crystal  symmetry  theory  cell volume per atom [Å³/atom]
monoclinic Y2TaNbO8 (yttrium tantalum niobium oxide)  C2  DFT (r2SCAN)  12.3